Q: What does DFT-r2SCAN give for a neutral gallium vacancy in CaGaSn [#194] (36 atoms per supercell)?
A: The average outward movement of the atoms coordinating the defect site is -0.085 Å and the largest atomic shift in the host crystal is 0.386 Å.

Task: estimate the DFT-r2SCAN result for a neutral N vacancy (site 1 of 2) in Hf8Al4CN3 [P-3m1] (48-atom cell).
Answer: average outward movement of the atoms coordinating the defect site 0.051 Å and largest atomic shift in the host crystal 0.065 Å

Q: What does r2SCAN+D3(BJ) give for a neutral hafnium vacancy (site 1 of 4) in Hf<sub>4</sub>ZrSSe<sub>9</sub> [#156] (45 atoms per supercell)?
A: The average outward movement of the atoms coordinating the defect site is -0.124 Å and the largest atomic shift in the host crystal is 0.147 Å.

Q: What does DFT-HSE06 give for a neutral zinc vacancy in YZnGeN<sub>3</sub> [#9] (36 atoms per supercell)?
A: The average outward movement of the atoms coordinating the defect site is 0.206 Å and the largest atomic shift in the host crystal is 0.339 Å.

Q: What does DFT-r2SCAN give for a neutral Mo-on-Nb antisite in NbWMo2 [P4/mmm] (32-atom cell)?
A: The average outward movement of the atoms coordinating the defect site is -0.019 Å and the largest atomic shift in the host crystal is 0.019 Å.

Q: What does DFT-r2SCAN give for a neutral zirconium-on-niobium antisite in Zr<sub>3</sub>Nb<sub>2</sub>Ge<sub>3</sub> [#193] (32 atoms per supercell)?
A: The average outward movement of the atoms coordinating the defect site is 0.028 Å and the largest atomic shift in the host crystal is 0.034 Å.

Task: estimate the DFT-HSE06 result for a neutral tellurium vacancy (site 5 of 7) in CdZn<sub>6</sub>Te<sub>7</sub> [#160] (42 atoms per supercell).
Answer: average outward movement of the atoms coordinating the defect site -0.042 Å and largest atomic shift in the host crystal 1.181 Å

Q: What does r2SCAN+rVV10 give for a neutral sulfur-on-platinum antisite (site 4 of 4) in Pt<sub>4</sub>SSe<sub>5</sub>Te<sub>2</sub> [#1] (24 atoms per supercell)?
A: The average outward movement of the atoms coordinating the defect site is 0.104 Å and the largest atomic shift in the host crystal is 0.123 Å.

Task: estimate the DFT-r2SCAN result for a neutral palladium-on-platinum antisite (site 2 of 5) in MnPt<sub>14</sub>Pd [#123] (32 atoms per supercell).
Answer: average outward movement of the atoms coordinating the defect site -0.001 Å and largest atomic shift in the host crystal 0.005 Å

Task: estimate the DFT-r2SCAN result for a neutral As vacancy (site 2 of 2) in La5YAs6 [C2/m] (36-atom cell).
Answer: average outward movement of the atoms coordinating the defect site 0.082 Å and largest atomic shift in the host crystal 0.154 Å

Q: What does DFT-r2SCAN give for a neutral oxygen vacancy (next to 1 Mn and 1 Ti) in Ba<sub>3</sub>Ti<sub>2</sub>MnO<sub>9</sub> [#164] (30 atoms per supercell)?
A: The average outward movement of the atoms coordinating the defect site is 0.210 Å and the largest atomic shift in the host crystal is 0.292 Å.

Task: estimate the DFT-r2SCAN result for a neutral K vacancy in RbKCd2As2 [P4mm] (24-atom cell).
Answer: average outward movement of the atoms coordinating the defect site -0.015 Å and largest atomic shift in the host crystal 0.121 Å

Task: estimate the DFT-r2SCAN result for a neutral lithium vacancy in LiVF<sub>6</sub> [#12] (32 atoms per supercell).
Answer: average outward movement of the atoms coordinating the defect site 0.046 Å and largest atomic shift in the host crystal 0.104 Å

Task: estimate the DFT-r2SCAN result for a neutral fluorine vacancy in Ba<sub>2</sub>CuO<sub>2</sub>F<sub>2</sub> [#139] (35 atoms per supercell).
Answer: average outward movement of the atoms coordinating the defect site 0.070 Å and largest atomic shift in the host crystal 0.128 Å

Q: What does DFT-r2SCAN give for a neutral Zr-on-Pd antisite (site 4 of 4) in Zr2Pd9Ge [P4/mmm] (24-atom cell)?
A: The average outward movement of the atoms coordinating the defect site is 0.065 Å and the largest atomic shift in the host crystal is 0.197 Å.

Q: What does DFT-r2SCAN give for a neutral selenium vacancy (next to 4 Hg) in Cd<sub>3</sub>Hg<sub>3</sub>S<sub>4</sub>Se<sub>2</sub> [#156] (36 atoms per supercell)?
A: The average outward movement of the atoms coordinating the defect site is -0.387 Å and the largest atomic shift in the host crystal is 0.696 Å.

Q: What does DFT-r2SCAN give for a neutral tellurium-on-tin antisite (next to 5 S and 1 Te) in Sn<sub>2</sub>Pt<sub>2</sub>S<sub>7</sub>Te [#8] (24 atoms per supercell)?
A: The average outward movement of the atoms coordinating the defect site is 0.083 Å and the largest atomic shift in the host crystal is 0.165 Å.

Task: estimate the DFT-r2SCAN result for a neutral carbon vacancy (site 2 of 5) in Nb<sub>2</sub>Si<sub>3</sub>C<sub>5</sub> [#156] (40 atoms per supercell).
Answer: average outward movement of the atoms coordinating the defect site -0.027 Å and largest atomic shift in the host crystal 0.240 Å

Q: What does r2SCAN+D3(BJ) give for a neutral selenium vacancy (site 3 of 3) in HfTaSe<sub>3</sub>Te [#156] (24 atoms per supercell)?
A: The average outward movement of the atoms coordinating the defect site is -0.175 Å and the largest atomic shift in the host crystal is 0.209 Å.

Q: What does r2SCAN+D3(BJ) give for a neutral sulfur-on-chlorine antisite in AlSCl [#11] (48 atoms per supercell)?
A: The average outward movement of the atoms coordinating the defect site is 0.013 Å and the largest atomic shift in the host crystal is 0.165 Å.

Q: What does r2SCAN+D3(BJ) give for a neutral bromine vacancy in TaCl<sub>3</sub>Br [#71] (30 atoms per supercell)?
A: The average outward movement of the atoms coordinating the defect site is 0.041 Å and the largest atomic shift in the host crystal is 0.180 Å.

Q: What does r2SCAN+D3(BJ) give for a neutral iodine vacancy (site 3 of 3) in ZrI<sub>2</sub>Cl [#38] (32 atoms per supercell)?
A: The average outward movement of the atoms coordinating the defect site is 0.172 Å and the largest atomic shift in the host crystal is 0.466 Å.

Q: What does DFT-r2SCAN give for a neutral nitrogen vacancy (site 3 of 8) in ordered In<sub>0.75</sub>Ga<sub>0.25</sub>N [#8] (32 atoms per supercell)?
A: The average outward movement of the atoms coordinating the defect site is -0.024 Å and the largest atomic shift in the host crystal is 0.324 Å.

Task: estimate the DFT-r2SCAN result for a neutral fluorine vacancy in Rb<sub>2</sub>CdNiF<sub>6</sub> [#225] (30 atoms per supercell) (remark: not the ground state).
Answer: average outward movement of the atoms coordinating the defect site -0.094 Å and largest atomic shift in the host crystal 0.162 Å